DFT results

Crystal; Symmetry; Theory; Reflection dip wavelength λ_dip [nm]; Reflectivity at the dip wavelength [%]
Y7Ir3; P63mc; r2SCAN meta-GGA; 540; 44